Computed values

HSE06 run on Si dangling bond (backed by three O) with B in place of the Si near the interface of SiO2 on Si0.75Ge0.25(110) strained to Si, 4.3 Å into the amorphous SiO2 from interface 2 (remark: one site in one model; shallow levels aren't counted) finished: charge state stable throughout the band gap of Si0.75Ge0.25 = 0.00 e